compound, space group, case, functional, remark, result
cyclo[C(CCHO)CCHCHCH]* → cyclo[C(CCO)CCHCHCH]* + H* on Rh(211), -, -, harmonic transition-state theory on rev-vdW-DF2, this method missed its lab check on barriers, "log10(k1/s⁻¹), forward step, T = 200 °C 7.4; log10(k1/s⁻¹), forward step, T = 300 °C 8.5; log10(k1/s⁻¹), forward step, T = 400 °C 9.3; lg(k_rev/s⁻¹) at 300 °C, site-normalised, unit coverages 6.0"
LiNi2P2, "I4/mmm, tetragonal", DFT-r2SCAN optimised crystal structure, r2SCAN + Boltzmann transport with a constant mean free path, not checked against measurements, "transverse ordinary magnetoresistance Δρ/ρ0 (three-axis mean, B × mean free path = 100 T·nm) 1.1 %; transverse ordinary magnetoresistance Δρ/ρ0 (three-axis mean, B × mean free path = 1000 T·nm) 31 %; longitudinal orbital magnetoresistance Δρ/ρ at Bℓ = 100 T nm, averaged over three axes 0.55 %; longitudinal orbital magnetoresistance Δρ/ρ at Bℓ = 1000 T nm, averaged over three axes 16 %"
H interstitial in amorphous In-Ga-Zn-O (In:Ga:Zn = 1:2:1), -, "per-site values, averaged", HISS + transition-state theory with r2SCAN prefactors, a learned potential made the glass; not checked against measurements, "log10 of the proton hop rate (s⁻¹) to another O, lowest-barrier hop, charge state +1, 100 °C 2.4; log10 of the proton hop rate (s⁻¹) to another O, lowest-barrier hop, charge state +1, 250 °C 5.4; log10 of the proton hop rate (s⁻¹) to another O, lowest-barrier hop, charge state +1, 400 °C 7.0"
cyclo[CH(O)CH2CHCHCHCH]* + O* → cyclo[CCH2CH(O)CHCHCH]* + OH* on Mo(110), -, -, r2SCAN+rVV10//rev-vdW-DF2, not checked against measurements, "reaction energy relative to isolated adsorbed species, without coadsorbate interactions 0.74 eV"